DFT results

Ga0.75Sc0.25N in the NaCl (B1) structure containing 12.5% indium on the metal sites (0 GPa, Ga30Sc12In6N48 quasirandom supercell, single configuration) was studied in r2SCAN+rVV10 (remark: not checked against measurements), where its lattice constant a equals 4.350 Å. An O atom (bonded to 3 In and 1 Ga; 3.20 Å from the defect) at an O vacancy (charge 0; the missing O was bonded to 3 In and 1 Ga; nearest metals Ga at 1.5 Å, In at 1.8 Å, In at 2.4 Å, In at 3.3 Å and Ga at 3.3 Å) in amorphous In-Ga oxide (In:Ga = 3:1) was studied in r²SCAN (remark: such values missed their lab check; a learned potential made the glass), where its quadrupole coupling C_Q of ¹⁷O equals 2.79 MHz and its field-gradient asymmetry η equals 0.74. Within r2SCAN+rVV10, H2O adsorbed on fluorinated monoclinic ZrO2(-111), with 18.0 F per nm² (coverage 0.75 per nm², intact) (remark: the surface is metastable, as it has a lower form; a bond of the surface opens) is found to have a net Bader charge on the adsorbate of 0.07 e and a vacuum level shift on adsorption of -0.34 eV. Within ωB97M-V//ωB97X-D3(BJ), F atom loss from gaseous HfF3Cl to form HfF2Cl (remark: not checked against measurements) is found to have a bond dissociation energy at 0 K of 6.91 eV. Within HSE, regular In–O bond near the interface between amorphous InGaZn4O7 and amorphous Al2O3 on top of it (2.0 Å into the amorphous InGaZn4O7 from interface 2, total charge 0, reaction: In-O + H2O → In-OH + H-O) (remark: one path at one site in one model; not checked against measurements) is found to have an energy of the initial state relative to the neutral site alone and H2O in the gas of 0.45 eV and an energy of the final state relative to the neutral site alone and H2O in the gas of 0.47 eV. Within r²SCAN, a Ga atom (bonded to 5 O; to 4 O without the defect; 2.85 Å from the defect) at an O vacancy holding one H (charge +1; as H on metal; the missing O was bonded to 1 In and 2 Ga; nearest metals Ga at 1.9 Å, In at 2.0 Å, Ga at 2.9 Å, In at 3.1 Å and Zn at 3.3 Å) in amorphous indium gallium zinc oxide with an atomic ratio of In:Ga:Zn = 1:2:1 (remark: such values missed their lab check; a learned potential made the glass; includes a lasting rearrangement of the glass) is found to have a quadrupole coupling C_Q of ⁷¹Ga of 19.6 MHz and a field-gradient asymmetry η of 0.66. a neutral Sr atom interacting with a neutral Pd atom in vacuum (lowest electronic state found, relative to the separated-atom limit) was studied in scalar-relativistic CCSD(T) (remark: not checked against measurements; less sure, as one determinant describes the pair poorly), where its interaction energy (0.7 Å apart) equals 868.0 eV. Within RPBE + dilute-defect thermodynamics, an aluminum-on-copper antisite in AlCu3 in Pmmn, #59 (Cs site of multiplicity 4, mirror plane normal to a, lattice parameter a smaller than b) (remark: not checked against measurements) is found to have an effective (Arrhenius) formation energy at 300 °C (stoichiometric crystal) of 0.32 eV, an effective (Arrhenius) formation energy at 300 °C (0.2 at.% excess Al) of 0.06 eV and an effective (Arrhenius) formation energy at 300 °C (0.2 at.% excess Cu) of 0.57 eV. Within ωB97M-V/SMD//B3LYP-D4, the wet-etch reaction in which aqueous F⁻ breaks the Si-H bond of a SiH(GeH3)F-H cluster modeling SiGe (3 additional explicit water molecules, 1 M etchant, associative mechanism) (remark: this method missed its lab check) is found to have a gas-phase electronic part of the Gibbs energy barrier at 25 °C of 113.0 kJ/mol, a continuum solvation part of the Gibbs energy barrier at 25 °C of -2.7 kJ/mol, a zero-point part of the Gibbs energy barrier at 25 °C of -14.5 kJ/mol, a thermal enthalpy part of the Gibbs energy barrier at 25 °C of -0.9 kJ/mol and an entropic (-TΔS) part of the Gibbs energy barrier at 25 °C of 0.6 kJ/mol. Within ωB97X-D3(BJ), gaseous MoCp2Me⁻ (singlet, anion of: bis(cyclopentadienyl)(methyl)molybdenum) is found to have a zero-point energy of 5.540 eV. the noncentrosymmetric orthorhombic Pca2₁ polymorph of Hf0.5Zr0.5O2 (epitaxially strained to the (001) plane of the polar phase at -2% biaxial strain, in its own lowest-energy orientation, single Hf16Zr16O64 SQS) was studied in r2SCAN+rVV10 (remark: not checked against measurements), where its energy relative to the polar Pca21 film equals -23.7 meV per formula unit. Within r2SCAN+rVV10, a shorted capacitor of polar (Pca21) Hf0.5Zr0.5O2 (001) between Mo(110) electrodes (8 cation planes thick, ordered alloy, bcc Mo strained to fit the film, abrupt single-domain model, polarization counted from cubic fluorite, with W in place of all the outermost cations and 1 O added for each outermost cation at its top interface, polarized toward the top interface, at the interface that the polarization points away from) (remark: not checked against measurements) is found to have an areal density of contacts from the film's Hf to the electrode's Mo of 12.6 per nm², a shortest length of contacts from the film's Hf to the electrode's Mo of 2.94 Å and a mean length of contacts from the film's Hf to the electrode's Mo of 3.41 Å. AsPd3 in I-4, #82 (r2SCAN-relaxed structure) was studied in HSE06 + Boltzmann transport with a constant mean free path (remark: the same calculation in r2SCAN missed its lab check; the mean Hall coefficient's sign depends on the scattering that is assumed; so anisotropic that a polycrystal's value can lie far from the mean), where its ordinary weak-field Hall coefficient at 295 K (negative if electron-like) (field along a) equals 0.333 ×10⁻¹⁰ m³/C, its ordinary weak-field Hall coefficient at 295 K (negative if electron-like) (field along c) equals -7.47 ×10⁻¹⁰ m³/C and its ordinary weak-field Hall coefficient at 295 K (negative if electron-like) (averaged over directions) equals -2.27 ×10⁻¹⁰ m³/C. V_O defect in the interface region of a-Al2O3 on a-InGa3Zn2O8 (mixed Ga/Zn coordination (2 Ga, 2 Zn), 5.0 Å inside a-InGa3Zn2O8 from interface 2) was studied in HSE (remark: one site in one model), where its net spin moment (charge state 0) equals 0.00 μB and its shortest distance across the vacancy, Ga-Zn (charge state 0) equals 2.56 Å. Within r2SCAN+rVV10, vacancy-compensated Ba-doped Hf0.5Zr0.5O2 in the antipolar Pbca structure, 6.25% Ba on cation sites, 3.12% V_O on O sites (0 GPa, Hf15Zr15Ba2O62 quasirandom supercell, single configuration) is found to have a mean Bader charge of Ba of 1.54 e, a mean Bader charge of Hf of 2.72 e, a mean Bader charge of Zr of 2.68 e and a mean Bader charge of O of -1.35 e. An ordered monolayer of the thiol C6H6S (R-SH → RS* + ½ H2, R = phenyl) on bare Ag(111) surface (3.97 molecules/nm², 2 per cell) was studied in BEEF-vdW on rev-vdW-DF2 geometries (remark: not checked against measurements; without the metal adatoms that real thiolates bind), where its reaction energy per molecule (from the uncoated surface and the gas, negative if favourable) equals -0.52 eV. An In atom (bonded to 5 O and 1 H; to 6 O without the defect; 2.25 Å from the defect) at an O vacancy holding one H (charge +1; as H on metal; the missing O was bonded to 4 In; nearest metals In at 1.9 Å, In at 2.3 Å, In at 2.3 Å, In at 2.4 Å and In at 3.8 Å) in amorphous indium gallium zinc oxide with an atomic ratio of In:Ga:Zn = 5:1:6 was studied in r²SCAN (remark: not checked against measurements; a learned potential made the glass; without the cell's charged background, about 0.2 eV higher per unit of positive charge; with the core hole its sign may differ), where its initial-state In 1s binding-energy shift (relative to its element's mean in the defect-free film) equals 0.92 eV and its initial-state In 1s binding-energy shift (relative to the same atom without the defect) equals 0.46 eV. Within PBEsol on HSE06 geometries, a cobalt interstitial in hexagonal GaN (charge +2, spin 3/2, about C3v symmetry, nucleus: Ga with 4 N at 1.93 to 2.00 Å, 4.04 Å from the atom with the most spin, mean of 3 alike) is found to have a quadrupole coupling eQVzz/h of ⁶⁹Ga of 15.0 MHz and a net spin on the atom (in its Voronoi cell) of 0.007 electrons. Butanal adsorbed on a-HfO2 slab with 6.7 surface OH per nm² (A = 1.19 nm² per cell) was studied in ωB97M-V//r2SCAN+rVV10 (remark: not checked against measurements; one patch of a glass that a learned potential made), where its molecular adsorption energy (negative if bound) equals -1.28 eV. Within CCSD(T)//PBE0-D3(BJ), the gas-phase reaction RhCp(C4H6) → Rh(C4H6) + Cp (C4H6: butadiene) (remark: not checked against measurements) is found to have a bond dissociation enthalpy at 298 K of 461.6 kJ/mol. Within ωB97M-V//ωB97X-D3(BJ), the gas-phase dissociative ionization e⁻ + HfPhCl3 → HfCl3⁺ + Ph + 2 e⁻ (remark: not checked against measurements) is found to have a thermochemical threshold energy at 0 K of 11.64 eV. An O atom (bonded to 3 In and 1 Zn; to 3 In and 2 Zn without the defect; 2.66 Å from the defect) at an O vacancy holding one H (charge +1; as H on metal; the missing O was bonded to 3 In and 1 Zn; nearest metals Zn at 2.0 Å, In at 2.1 Å, In at 2.2 Å, In at 2.7 Å and Zn at 2.8 Å) in In-Zn-O in the amorphous phase (In:Zn at. ratio 1:3) was studied in LAK on r2SCAN geometries (remark: such values missed their lab check; a learned potential made the glass), where its quadrupole coupling C_Q of ¹⁷O equals 5.24 MHz. A substitutional gold dopant in bcc Mo was studied in GGA-PBEsol (remark: this method missed its lab check), where its isotropic principal value of the elastic dipole (positive if it expands the crystal) equals 2.6 eV. the gas-phase reaction WCl5 + Si(NH2)4 → W(NH2)Cl4 + SiCl(NH2)3 (second reactant: a molecular model of an amino group; surface modeled: silicon nitride) was studied in ωB97X-D3(BJ), where its W-N distance (new bond in the first product) equals 1.89 Å, its W-N Mayer bond order (new bond in the first product) equals 1.41, its Hirshfeld charge on the W in the first product equals 0.55 e, its Si-Cl distance (new bond in the second product) equals 2.07 Å, its Si-Cl Mayer bond order (new bond in the second product) equals 1.10 and its Hirshfeld charge on the Si in the second product equals 0.44 e. gaseous MgCl(NMe2)⁻ (doublet, anion of: chloro(dimethylamido)magnesium) was studied in ωB97X-D3(BJ), where its zero-point energy equals 2.218 eV. the gas-phase dissociative electron attachment e⁻ + Si(NEt2)2 → Si(NEt2) + NEt2⁻ was studied in B2GP-PLYP-D3(BJ)//ωB97X-D3(BJ) (remark: not checked against measurements), where its thermochemical threshold energy at 0 K equals 2.80 eV. Within transition-state theory on rev-vdW-DF2//r2SCAN+rVV10, Mo(CO)6 adsorbed on a full inhibitor layer of benzotriazole (bound by benzotriazole + OH* → C6H4N3* + H2O; 2.1 per nm²), less one molecule per cell, on a-SiO2 slab with 4.1 surface OH per nm² (A = 1.45 nm², P = 10 Pa) (remark: not checked against measurements; one patch of a glass that a learned potential made; the reference layer relaxed to a lower form; the slab has a lower form; with estimated vibrations) is found to have a log10 of the equilibrium fractional coverage by the intact molecule, ignoring reactions (250 °C) of -8.6. Within HSE06 (partly with r2SCAN force constants) + T-matrix and Boltzmann transport, niobium on the carbon site in 4H-CSi (4H, C(k) site, q = +1, off-center Nb, no phonon-carrier scattering, n_def = 1×10²⁰ cm⁻³, orientational average) (remark: the same calculation in r2SCAN missed its lab check on dopants that give free carriers; the defect's scattering is probably a little low; from a small supercell, whose images affect the defect strongly) is found to have a lattice thermal conductivity at 300 K (with only the defect's force-constant change) of 223 W/(m K). Within ωB97M-V//ωB97X-D3(BJ), the vapor-phase conversion of MoF6 and Al(CH3)2Cl into MoClF5 and Al(CH3)2F by exchange of ligands (remark: not checked against measurements) is found to have a transition-state enthalpy at 298 K (relative to the separated reactants, singlet path, step 2 of 2) of 14.3 kJ/mol. Within HSE06 + Boltzmann transport with a constant mean free path, InTaS2 in P-6m2 (r2SCAN structure) (remark: the same calculation in r2SCAN missed its lab check; so anisotropic that a polycrystal's value can lie far from the mean) is found to have an apparent carrier density from the size of the mean Hall coefficient at 295 K of 1.35 ×10²² cm⁻³ and a Hall mobility at 295 K per nm of mean free path of 2.16 cm²/(V s). the Cl⁻ + AlCl(NSi2H6)⁺ (rearranged) ion-pair channel of gas-phase AlCl2(NSi2H6) under electron impact was studied in r2SCAN-D4//ωB97X-D3(BJ) (remark: not checked against measurements), where its thermochemical threshold energy at 0 K equals 8.31 eV. Within HSE, zirconium on the magnesium site in MgO in Fm-3m, #225 (lowest-energy structure taken separately for each charge) (remark: the supercell may bias an open shell's anisotropy; not checked against measurements) is found to have a lowest principal value of the elastic dipole (positive if it expands the crystal) (charge 0) of 9.8 eV, a middle principal value of the elastic dipole (positive if it expands the crystal) (charge 0) of 9.8 eV and a highest principal value of the elastic dipole (positive if it expands the crystal) (charge 0) of 12.7 eV.